r2SCAN meta-GGA gives intermetallic Sr₂RhPtZn (Imm2, #44) an elastic constant (C44) of 23.3 GPa, an elastic constant (C55) of 42.6 GPa and an elastic constant (C66) of 26.4 GPa.

r²SCAN+rVV10 predicts that Sc2HfTe4 (C2/m) has an elastic constant (C44) of 28.3 GPa, an elastic constant (C55) of 24.1 GPa, an elastic constant (C66) of 50.4 GPa, an elastic constant (C15) of -3.6 GPa, an elastic constant (C25) of 3.3 GPa and an elastic constant (C35) of 8.6 GPa.